{"formula": "RuH(PF3)3* ⟶ Ru(PF3)3* + H* dissociation on the mixed Ru/Si-terminated (110) facet of RuSi (CsCl type)", "xc": "RPBE//rev-vdW-DF2", "remark": "this method puts whole depositions too far uphill", "reaction energy E_rxn, non-interacting separate adsorbates [eV]": 0.11}
{"formula": "amorphous HfO2 with 6.7 OH per nm²", "case": "reaction O-H* + HfCp2Cl2 → O-Hf(C5H5)Cl2* + CpH (HfCp2Cl2 = dichlorobis(cyclopentadienyl)hafnium) at a full inhibitor layer of aniline (bound by aniline + OH* → C6H6N* + H2O; 4.2 per nm²), less one molecule per cell,, 1.19 nm² cell", "xc": "HSE06-D3(BJ)//r²SCAN+rVV10", "remark": "not checked against measurements; one patch of a glass that a learned potential made; other bonds change too", "ΔEr for forming the adsorbed products from the non-interacting reactants [eV]": 0.04, "overall energy change of reaction from isolated reactants to isolated products [eV]": 0.14}
{"formula": "the reaction C2H6* → 2 CH3* on Si-terminated CoSi2(111)", "xc": "rev-vdW-DF2", "remark": "not checked against measurements", "reaction energy E_rxn, non-interacting separate adsorbates [eV]": -0.29}
{"formula": "the reaction SiH3N(C(CH3)(NCH(CH3)2))(CH(CH3)2)* → SiH2N(C(CH3)(NCH(CH3)2))(CH(CH3)2)* + H* on Co/Si-terminated CoSi(100)", "xc": "optB88-vdW//rev-vdW-DF2", "remark": "not checked against measurements", "reaction energy E_rxn, non-interacting separate adsorbates [eV]": -0.20}
{"formula": "dissociation of adsorbed MoBr4 into MoBr3* and Br* on Si-terminated t-MoSi2(112) (tetragonal)", "xc": "r²SCAN+rVV10//rev-vdW-DF2", "remark": "this method puts whole depositions too far uphill", "reaction energy E_rxn, non-interacting separate adsorbates [eV]": -2.07}
{"formula": "standard-density a-SiO2 network prepared by the bond-switch technique", "case": "reaction Si-O + NH3 → Si-NH2 + H-O of one molecule with one Si-O bond, one site chosen for a low-lying TS, d(Si–O) = 1.63 Å, ∠Si–O–Si = 133°, 4 O on the attacked Si, 2 Si on the leaving O", "xc": "rev-vdW-DF2 on r²SCAN+rVV10 geometries", "remark": "the same calculation in r2SCAN+rVV10 missed its lab check on reaction energies; the glass is a bond-switching model", "E(product) − E(empty glass) − E(free molecule) [eV]": 0.14}
{"formula": "a-Zr2Al2O7", "case": "reaction Al-O + H2O → Al-OH + H-O of one molecule with one Al-O bond, single reaction site chosen for low E_product, 1.79 Å bond, first shell of attacked Al: 4 O, of leaving O: 2 Al and 1 Zr, θ at O = 112° and 135° relative to the bond", "xc": "PBE0-D3(BJ) on r²SCAN+rVV10 geometries", "remark": "the same calculation in r2SCAN+rVV10 missed its lab check on reaction energies; a learned potential made the glass; other bonds change too; the search is unsure in glasses with a metal; the molecule falls apart with no barrier; the attacked bond doesn't fully break", "E(product) − E(empty glass) − E(free molecule) [eV]": -0.94}
{"formula": "AlHCl* → AlH* + Cl* on Rh(111)", "xc": "RPBE//rev-vdW-DF2", "remark": "this method puts whole depositions too far uphill; a bond is so stretched that an adsorbate may be little more than its pieces", "reaction energy E_rxn, non-interacting separate adsorbates [eV]": 0.97}
{"formula": "clean (001) surface of C54-type TiSi2", "case": "reaction [C4H9S]* + HfCl4 → Cl* + [C4H9S]HfCl3 at a full inhibitor layer of butanethiol (bound by BuSH → C4H9S* + H*; 5.1 per nm²), lateral cell area: 1.57 nm²", "xc": "r²SCAN+rVV10", "remark": "not checked against measurements; other bonds change too; the slab has a lower form", "ΔEr for forming the adsorbed products from the non-interacting reactants [eV]": 0.44, "overall energy change of reaction from isolated reactants to isolated products [eV]": 1.00}
{"formula": "reaction Ir(C2H4)(Cp)* → Ir(Cp)* + C2H4* on Ir(211)", "xc": "optB88-vdW//rev-vdW-DF2", "remark": "this method puts whole depositions too far uphill", "reaction energy E_rxn, non-interacting separate adsorbates [eV]": -0.91}
{"formula": "low-k organosilicate glass (SiCOH) with a 1:3 CH3:Si ratio (Si30C10O55H30 supercell)", "case": "reaction Si-O + HCl → Si-Cl + H-O of one molecule with one Si-O bond, site selected for a low-energy activated complex, Si–O distance 1.65 Å, first shell of 3 O and 1 C for the attacked Si and 2 Si for the leaving O, Si–O–Si = 122°", "xc": "PBE0-D3(BJ) on r²SCAN+rVV10 geometries", "remark": "the same calculation in r2SCAN+rVV10 missed its lab check on reaction energies; the glass is a bond-switching model", "E(product) − E(empty glass) − E(free molecule) [eV]": 0.11}
{"formula": "CH3CH2CH2* → CH3CHCH2* + H* on Ru(10-15)", "xc": "r²SCAN+rVV10//rev-vdW-DF2", "remark": "not checked against measurements", "reaction energy E_rxn, non-interacting separate adsorbates [eV]": -0.64}